Calculations on a Ga atom (bonded to 4 O; 3.65 Å from the defect) at interstitial H (charge +1; as a hydroxyl; nearest metals Ga at 2.3 Å, Zn at 2.3 Å, Ga at 2.7 Å, Ga at 3.0 Å and Ga at 3.6 Å) in amorphous Ga-Zn-O with Ga:Zn = 5:1 with LAK on r²SCAN geometries (remark: such values missed their lab check; a learned potential made the glass; the sign means little, as η is near 1) yield a ⁷¹Ga quadrupolar coupling constant C_Q of 20.4 MHz.
Calculations on a Ga atom (bonded to 4 O; 2.66 Å from the defect) at interstitial H (charge +1; as a hydroxyl; nearest metals Ga at 2.3 Å, Ga at 2.5 Å, Ga at 2.5 Å, Ga at 2.7 Å and Zn at 2.8 Å) in amorphous Ga-Zn oxide (Ga:Zn = 2:1) with r2SCAN meta-GGA (remark: such values missed their lab check; a learned potential made the glass; includes a lasting rearrangement of the glass) yield a ⁷¹Ga quadrupolar coupling constant C_Q of 15.4 MHz and an asymmetry parameter of the nuclear quadrupole interaction of 0.83.
Calculations on a Ga atom (bonded to 4 O; 3.36 Å from the defect) at interstitial H (charge -1; as a hydroxyl; nearest metals Ga at 2.4 Å, Ga at 2.6 Å, Ga at 3.0 Å, Ga at 3.4 Å and Ga at 3.4 Å) in am-Ga$_2$O$_3$ with r2SCAN meta-GGA (remark: such values missed their lab check; a learned potential made the glass; metals trap two of the electrons; includes a lasting rearrangement of the glass) yield a ⁷¹Ga quadrupolar coupling constant C_Q of -10.6 MHz and an asymmetry parameter of the nuclear quadrupole interaction of 0.09.
With LAK on r²SCAN geometries, we obtain for a Ga atom (bonded to 5 O; 3.84 Å from the defect) at an O vacancy holding one H (charge +1; as H on metal; the missing O was bonded to 1 In and 3 Ga; nearest metals Ga at 1.9 Å, Ga at 1.9 Å, Ga at 2.2 Å, In at 2.3 Å and Ga at 3.4 Å) in amorphous In-Ga-O with In:Ga = 1:2 (remark: such values missed their lab check; a learned potential made the glass; the sign means little, as η is near 1) a ⁷¹Ga quadrupolar coupling constant C_Q of 16.8 MHz.
With HSE06 on r²SCAN geometries, we obtain for a Ga atom (bonded to 5 O; to 6 O without the defect; 1.99 Å from the defect) at an O vacancy (charge 0; the missing O was bonded to 1 In and 3 Ga; nearest metals Ga at 1.5 Å, Ga at 2.0 Å, Ga at 2.4 Å, In at 2.5 Å and Ga at 3.2 Å) in a-InGaZnO (In:Ga:Zn = 1:4:1) (remark: such values missed their lab check; a learned potential made the glass) a ⁷¹Ga quadrupolar coupling constant C_Q of -14.8 MHz.
With r²SCAN with semicore states, we obtain for a Ga atom (bonded to 4 O at 1.84 to 1.87 Å) in amorphous In-Ga-O with In:Ga = 1:5 (quenched sample no. 4, free of defects) (remark: such values missed their lab check; a learned potential made the glass) a ⁷¹Ga quadrupolar coupling constant C_Q of -23.5 MHz.
Calculations on a Ga atom (bonded to 5 O; to 6 O without the defect; 2.70 Å from the defect) at interstitial H (charge -1; as a hydroxyl; nearest metals Ga at 2.4 Å, Ga at 2.5 Å, In at 2.6 Å, Ga at 2.7 Å and In at 2.9 Å) in a-InGaZnO (In:Ga:Zn = 2:3:1) with LAK on r²SCAN geometries (remark: such values missed their lab check; a learned potential made the glass; it may ionize in a larger cell; metals trap two of the electrons, and in HSE06 such forms are almost never as stable as charge +1) yield a ⁷¹Ga quadrupolar coupling constant C_Q of 23.9 MHz.